compound & space group & functional & result \\
\hline
Cu3O2(SO4) & P21 & r²SCAN+U & 3d orbital population per Cu atom (occupied states) 9.2; occupied Cu 3d band center relative to the valence band maximum -3.55 eV; 3p orbital population per S atom (occupied states) 1.2; occupied S 3p band center relative to the valence band maximum -7.60 eV; 2p orbital population per O atom (occupied states) 5.0; occupied O 2p band center relative to the valence band maximum -3.92 eV \\
Ni2MnBr6 & No. 12 & r²SCAN+U+rVV10 shifted to the HSE06 gap & refractive index extrapolated to infinite wavelength 2.03; high-frequency dielectric constant 4.13; refractive index n (λ = 589 nm) 2.10; long-wavelength refractive-index anisotropy 0.073; 589 nm birefringence 0.088; νd 20 \\
NaCuIn2Se4 & No. 82 & r²SCAN+rVV10 shifted to the HSE06 gap & calculated energy difference ΔE (absorption onset minus band gap) 0.08 eV; direct-transition absorption onset at α = 10 × 10⁴ cm⁻¹ 2.48 eV; α_dir(589 nm) 7.1 per μm; ideal solar cell efficiency for a 0.5 μm thick absorber with direct absorption only 31.3 % \\
Mn3PdAl4 & No. 47 & r2SCAN & B0 108 GPa \\
Cu2AuGeSe4 & No. 121 & r2SCAN & 4p orbital population per Ge atom (occupied states) 2.2; 4p orbital population per Se atom (occupied states) 4.6; occupied Se 4p band center relative to the Fermi level -3.60 eV \\
LaCu2Zn & No. 166 & r2SCAN & interband contribution to ε2 at 3 eV 8.3; interband contribution to ε2 at 5 eV 7.5 \\
BiRuO4 & C2/c & r2SCAN & average net Bader charge per Bi atom 2.00 e; average net Bader charge per Ru atom 2.16 e; average net Bader charge per O atom -1.04 e \\
C11H18O3 & No. 4 & HSE06 & calculated energy band gap 5.67 eV \\
GaSi2HS & No. 160 & r²SCAN+rVV10 & mh (∥ ab) 0.32 m_0 \\
AuInSe2 & No. 113 & r²SCAN+rVV10 & hull distance 23 meV/atom; cohesive energy 3.39 eV atom⁻¹; volumetric mass density 7.27 g/cm³; ΔHf (incl. SOC) -0.407 eV atom⁻¹ \\
PbPtO4 & C2/m & r²SCAN+rVV10 & density of states effective mass of holes 3.1 m_0; 300 K effective density of valence-band states NV 1.4e+20 cm⁻³; energy separation between the two highest valence bands 0.35 eV \\
K2CmF6 & Immm & r2SCAN & electron effective mass m* 7.70 m_0 \\